DFT results

With r2SCAN+rVV10, we obtain for orthorhombic RuF2Br2 (Cmmm) (remark: not the ground state) a polycrystalline shear modulus in the Voigt-Reuss-Hill approximation of 15.14 GPa, an E_VRH of 37.62 GPa, a highest spin magnetic moment among all atomic sites of 1.559 μ_B and a VRH Poisson's ratio of 0.242.
With r²SCAN, we obtain for monoclinic SrPdAl2 (P21/m) a mean bond length between the Pd site and its 6 nearest neighbours of 2.574 Å.
With vdW-DF2, we obtain for monoclinic C22H18B2 (P21/c) (under 4 GPa) a calculated VBM–CBM gap of 1.9 eV.
Calculations on monoclinic Sc4Mn2Fe2Si3Ge (Pm) ((010)-plane biaxial strain: -3%) with HSE12 yield a calculated VBM–CBM gap of 0.0 eV.
With r2SCAN+rVV10, we obtain for monoclinic CoAsO4 (P2/m) a minimum distance from Co to any other atom of 1.898 Å.
With optB88-vdW, we obtain for monoclinic Pb4Sn2S3Se3 (Cm) ((100)-plane biaxial strain: -0.5%) a strain energy per atom of 0.251 meV atom⁻¹ and an average in-plane stress (tensile positive) of -0.255 GPa.
Calculations on rhombohedral Cs2Rb2HgSb2 (R-3m) with PBEsol yield a lowest optical-branch frequency at the BZ center (negative for an imaginary mode) of 19.85 cm-1.
Calculations on ScVTa2O8 (P2) (+3% biaxial strain in the (001) plane) with r²SCAN yield a d_max from O to its first coordination shell of 2.209 Å and a lattice strain perpendicular to the (001) planes of -2.600 %.